formula  symmetry  case  method  remark  result  experiment
Ba3PbNb2O9  P63/mmc  +0.5% biaxial strain in the (0001) plane  PBEsol  -  strain-induced change in total energy 0.366 meV/atom; half-trace of the in-plane stress tensor (compression negative) 0.837 GPa  -
TiWS2Te2  P-6m2  at 1 GPa  rev-vdW-DF2  -  calculated band gap 0.00 eV  -
SnGe7  Pmm2  -  GFN1-xTB (tight binding)  -  mean atomic volume 25.2 Å³/atom  -
HfSSe  P21/m  -0.8% uniaxial strain along [001]  PBE+D3(BJ)  -  largest Hf–ligand distance in the first coordination shell 2.674 angstrom; mean transverse strain ε_trans 0.146 %  -
WMo3S12  Pm  -  LDA  doubtful: it includes the strain energy of another functional's geometry  formation energy -0.39 eV/atom  -
AgCu3O2  R-3m  -  r2SCAN+rVV10  without LO-TO splitting  highest optical phonon frequency at Γ 643 cm⁻¹  -
CoBi2SnO6  R3  -  SevenNet-0 (machine-learned potential)  -  bulk elastic modulus 83 GPa  -
MgTiO3  I4/mcm  -  LAK  -  calculated band gap 2.76 eV  MgTiO3 (R-3): band gap 3.7 eV (298 K)
WCS  C2/m  at 10 GPa  PET-MAD-S 1.6 (machine-learned potential)  -  mean atomic volume 11.3 Å³/atom  -
BiSbSe3  -  isolated sheet, +2.25% biaxial strain in its plane  PET-OMAD-S+D3(BJ) (machine-learned potential)  -  strain-induced change in total energy 5.811 meV/atom; mean in-plane stress (σxx + σyy)/2 (negative in compression) 1.427 N/m  -
Ge2Sc4Se3Te5  R3m  -  LDA  -  DOS within ~0.4 eV of EF 0.234 states/eV per atom  -
Pb3HfTi2O9  Cmmm  at 2 GPa  PBEsol  -  calculated direct gap Eg,dir 2.072 eV  -